DFT results

Compound  Space group  System  Theory  Result
AuCoF$_6$  -  neutral missing gold atom (v$_{Au}$) in a sheet, 32-atom cell  LDA+U  net spin magnetisation per cell 13 μ_B; maximum local spin moment 2.437 μ_B
ZnN$_6$  C2, monoclinic  fluorine-for-nitrogen substitution (F$_{N}$) (site 4 of 8), 8.33% F  AM05  computed largest spacing between adjacent energy levels near the Fermi level 0.593 eV; computed energy gap between occupied and unoccupied states 0.593 eV